Calculated properties

| crystal | space group | method | calculated bandgap energy [eV] |
|---|---|---|---|
| Sr₃HfZr₂O₉ | P4/mmm, no. 123 | revTPSS | 3.5 |